DFT results

When a (010)-oriented surface of SnNi2Sb in Pbcm (10.2 Å slab) is calculated with r2SCAN, the vacuum work function is 4.58 eV.
When a (110)-oriented surface of PtIr4V5 in P4/mmm (7.7 Å slab) is calculated with HSE06, the vacuum work function is 4.86 eV.
We ran PBEsol on the (100) surface of SrRuIrSi2 in I-4m2 (8.3 Å film) and found that its vacuum work function is 4.10 eV.
When a (10-10)-oriented surface of Ta2Zr in P63/mmc (14.4 Å slab) is calculated with HISS, the vacuum work function is 3.92 eV.